tetragonal AuCa2NRh (P4/mmm) / r2SCAN+D3(BJ)-ATM / volume 18.7 Å³/atom
rhombohedral Pb8S3Se4Te (R3m) / DFT (PBEsol) / lowest optical phonon at the zone centre (negative if imaginary) 22.77 cm⁻¹